Q: What does HSE06 give for Sr4BiO6 (R-3c)?
A: The computed band gap is 1.1 eV.

Task: estimate the r2SCAN result for tetragonal intermetallic FePtAl2 (P4/mmm, tetragonal).
Answer: field gradient Vzz (Pt) 22.8 ×10²¹ V/m² and field gradient's asymmetry (Pt) 0.00

Task: estimate the r2SCAN result for tetragonal intermetallic V2AuAl (I4/mmm, tetragonal).
Answer: field gradient Vzz (Au) -26.1 ×10²¹ V/m² and field gradient's asymmetry (Au) 0.00

Task: estimate the r2SCAN+rVV10 with HSE06 band edges result for CaMg2Bi2(0001) (P-3m1) on a CaCd2P2(0001) (P-3m1) substrate (remark: this method missed its lab check).
Answer: conduction offset (film less substrate) -0.12 eV

Task: estimate the r2SCAN result for orthorhombic intermetallic Sr3Ir2In3 (Cmcm, orthorhombic).
Answer: field gradient Vzz (Ir) -10.5 ×10²¹ V/m², field gradient's asymmetry (Ir) 0.23, quadrupole coupling size (Ir) 207 MHz and highest NQR line (Ir) 104 MHz

Task: estimate the r2SCAN+rVV10 result for rhombohedral yttrium boride YB (R-3m, rhombohedral).
Answer: resistivity times mean free path along worst axis 18.4 ×10⁻¹⁶ Ω m² and spin polarisation of current -3 %

Q: What does HSE06+SOC give for hole transport in hexagonal RbSnIO6 (P6322, hexagonal) (remark: The holes are so heavy that they may hop rather than move in bands, which the calculation assumes)?
A: The highest power factor over relaxation time (300 K) is 6.0 ×10¹⁰ W/(m K² s), the highest power factor over relaxation time (600 K) is 5.5 ×10¹⁰ W/(m K² s) and the highest power factor over relaxation time (900 K) is 4.6 ×10¹⁰ W/(m K² s).

Q: What does r2SCAN give for cubic intermetallic Ba3Ir4In4 (I-43m, cubic)?
A: The field gradient Vzz (Ir) is -12.8 ×10²¹ V/m² and the field gradient's asymmetry (Ir) is 0.00.

Task: estimate the HSE06+SOC result for conduction electrons in tetragonal Cu2AuSbS4 (I-42m, tetragonal).
Answer: highest power factor over relaxation time (with a coefficient of at least 100 microvolt per K, 300 K) 1.0 ×10¹⁰ W/(m K² s) and highest power factor over relaxation time (with a coefficient of at least 100 microvolt per K, 600 K) 12 ×10¹⁰ W/(m K² s)

Task: estimate the r2SCAN+SOC result for rhombohedral zinc selenide (R3m, rhombohedral).
Answer: undoped conductivity over relaxation time (a, 900 K) 6.3e-05 ×10¹⁸ per Ω m s and undoped conductivity over relaxation time (c, 900 K) 6.8e-05 ×10¹⁸ per Ω m s

Task: estimate the r2SCAN+SOC result for Fe6CoPt5 (Immm).
Answer: orbital moments (spins along b, Co) 0.056 μB and orbital moments (spins along a, Co) 0.055 μB

Q: What does r2SCAN+rVV10 with HSE06 band edges give for a film of Sr2Ru3O10(10-1) (C2/m) on Bi2OS2(001) (P4/nmm) (remark: this method failed a lab check: a barrier's change between two metals on one substrate)?
A: The electron barrier is 0.06 eV and the hole barrier is 0.61 eV.

Q: What does r2SCAN with HSE06 band edges give for interstitial Sc (Sc_{i}) in orthorhombic lanthanum scandate (in the growth limit that most favours this defect)?
A: The formation energy with Fermi level in mid gap is 0.57 eV.

Q: What does r2SCAN with HSE06 band edges give for Ca on Mg's site in CaMg3GeN4 (Cm) (site 2a at 0.79 0 0.15, in equilibrium with the phases into which the crystal would decompose)?
A: The formation energy with Fermi level in mid gap is 0.67 eV.

Q: What does r2SCAN with HSE06 band edges give for W on Sr's site in SrWON2 (P1) (site 1a at 0.74 0.77 0.75, in equilibrium with the phases into which the crystal would decompose) (remark: further charges may be stable)?
A: The formation energy with Fermi level at valence band top (charge +2) is 0.31 eV.

Task: estimate the r2SCAN0 result for B2 TiOs.
Answer: energy of formation -1.0 eV/atom

Q: What does r2SCAN+rVV10 give for Pnma LaBO3(101) on Fd-3m C(100)?
A: The interface dipole is -1.74 eV.

Task: estimate the r2SCAN with HSE06 band edges result for S substituting for N (S_{N}) in monoclinic Zr3O3N2 (Cm, monoclinic) (2a site (0.09, 0, 0.18), most favorable growth conditions for the defect) (remark: further charges may be stable).
Answer: formation energy with Fermi level in mid gap 1.70 eV

Q: What does HSE06 give for the (11-2) face of monoclinic lutetium ruthenium oxide Lu5Ru2O12 (C2/m, monoclinic) (O-terminated, with RuO4 beneath, from the bulk band edges)?
A: The surface electron affinity is 4.7 eV.

Task: estimate the HSE06 result for DyAuPb (F-43m).
Answer: undoped Seebeck coefficient with scattering by density of states (300 K) -46 μV/K, undoped Seebeck coefficient with scattering by density of states (600 K) -31 μV/K and undoped Seebeck coefficient with scattering by density of states (900 K) -19 μV/K

Q: What does r2SCAN with HSE06 band edges give for Sn substituting for Bi (Sn_{Bi}) in cubic bismuth gallium oxide Bi3Ga5O12 (Ia-3d, cubic) (in the growth limit that most favours this defect)?
A: The formation energy with Fermi level at valence band top (charge +1) is -0.44 eV.

Q: What does r2SCAN give for triclinic lithium lead manganese oxide Li3PbMnO6 (P1, triclinic)?
A: The electron mass (at 2° from [1−10]) is 4.1 m_e and the electron mass (at 21° from the normal to the ab plane) is 45 m_e.

Q: What does r2SCAN give for a Lu3Sn/amorphous SiO2 stack (remark: a learned potential made the glass)?
A: The unrelaxed work of separation is 2.121 J/m².

Task: estimate the r2SCAN result for orthorhombic yttrium cobalt iridium silicide Y2CoIrSi4 (Amm2, orthorhombic).
Answer: field gradient Vzz (Ir) -8.29 ×10²¹ V/m² and field gradient's asymmetry (Ir) 0.13

Q: What does r2SCAN give for the 197Au Mössbauer spectrum of hexagonal intermetallic MgZrAu2Ga2 (P-6m2, hexagonal)?
A: The quadrupole splitting (Au) is 3.18 mm/s, the field gradient Vzz (Au) is 30.0 ×10²¹ V/m² and the field gradient's asymmetry (Au) is 0.00.

Q: What does r2SCAN with HSE06 band edges give for Fe substituting for Mg (Fe_{Mg}) in orthorhombic barium magnesium fluoride (Cmc21, orthorhombic)?
A: The transition level above valence band (+3/+2) is 0.64 eV and the transition level above valence band (+2/+1) is 1.38 eV.

Q: What does r2SCAN+rVV10 give for BaGeAs2 (I-42d)?
A: The rms displacement along one axis at 0 K (Ba) is 0.044 Å, the rms displacement along one axis at 0 K (Ge) is 0.043 Å and the rms displacement along one axis at 0 K (As) is 0.047 Å.

Q: What does PBE0 give for half-Heusler TiPtSn (F-43m, cubic)?
A: The energy of formation is -1.0 eV/atom.

Q: What does r2SCAN+SOC give for hexagonal indium monosulfide (P-6m2, hexagonal)?
A: The undoped Seebeck coefficient (a, 600 K) is -894 μV/K, the undoped Seebeck coefficient (c, 600 K) is 33 μV/K and the undoped Seebeck coefficient (c, 900 K) is 33 μV/K.

Q: What does r2SCAN give for tetragonal strontium copper gold antimonide Sr2Cu3AuSb4 (P-4m2, tetragonal)?
A: The quadrupole coupling size (Au) is 58.9 MHz and the highest NQR line (Au) is 29.5 MHz.

Q: What does HSE06+SOC give for hole transport in monoclinic Cu2GeO3 (Cc, monoclinic)?
A: The highest power factor over relaxation time (300 K) is 10 ×10¹⁰ W/(m K² s), the highest power factor over relaxation time (600 K) is 17 ×10¹⁰ W/(m K² s) and the highest power factor over relaxation time (900 K) is 19 ×10¹⁰ W/(m K² s).

Q: What does r2SCAN give for V12Si3P (Pmmm)?
A: The bulk modulus is 209 GPa.